Computed values

At the HSE06+D3(BJ) level, ScSb2Se2S2Br (space group C2/m, no. 12) (-1% uniaxial strain along [010]) shows a calculated minimum direct energy gap of 1.897 eV, a strain energy per atom of 0.634 meV/atom and a tension-positive uniaxial stress of -0.884 GPa.
According to DD-r2SCANH, Sr2Ca2Mg2AsP3 (space group Cm, no. 8) (+2.25% shear strain between [001] and [010]) has a calculated minimum direct energy gap of 2.392 eV.
According to HSE, ZnHgO2 (space group R-3m, no. 166) has a calculated minimum direct energy gap of 2.475 eV.
According to rev-vdW-DF2, Sr2SeTe (space group P4/mmm) has a calculated minimum direct energy gap of 2.074 eV.